Ru at the coincidence-site interface formed by Ir(111) and wurtzite-type AlN(000-1) with N termination, one solute atom per 0.77 nm², matched at 4:3 surface cells, rotated by 30°, AlN strained by 1% and 1% by r²SCAN (remark: not checked against measurements; an idealized interface, with no sites tried inside the AlN; the fracture surfaces are metastable; includes a transfer of charge that parted faces wouldn't have) -> free-surface segregation energy from a substitutional site in bulk Ir (negative if bound) (solute on the AlN fracture surface) 0.89 eV